Calculated properties

Within TASK, V_O near the a-Al$_{2}$O$_{3}$/a-SiO$_{2}$ interface (5.2 Å into the a-Al$_{2}$O$_{3}$ from interface 1) (remark: one site in one model; a metastable level in HSE06; the glass itself may hold the carrier; includes a wider rearrangement of the stack; the carrier is trapped on other atoms nearby; the same calculation in HSE06 missed its lab check) is found to have an E$_{t}$ − E$_{v}$ (0/-1), a-Al$_{2}$O$_{3}$ of 5.16 eV.